Computed values

crystal & symmetry & functional & net magnetization [μB/atom] \\
\hline
KAuBr$_{4}$ & C2/c, no. 15 & r²SCAN+rVV10 & 0.00 \\
CeCd & P4/mmm & r²SCAN & 0.00 \\
Cs2NaAgCl6 & Fm-3m & r²SCAN+rVV10 & 0.00 \\
NbFe4P2 & P42/mnm & r²SCAN & 1.25 \\
Ba(OH)$_{2}$ & Cm, no. 8 & r²SCAN+rVV10 & 0.00 \\
RbGeH$_{3}$ & R3m, no. 160 & r²SCAN & 0.00 \\
RbSiF5 & Pc & PBE0 & 0.00 \\
RbNbO$_{3}$ & I4/mmm, no. 139 & r²SCAN & 0.00 \\